Calculated properties

At the r2SCAN+rVV10 level, Ta₂Te (P4/nmm) shows an rms vibrational amplitude of tantalum along a single axis at T = 298 K of 0.076 Å and an rms vibrational amplitude of tellurium along a single axis at T = 298 K of 0.088 Å.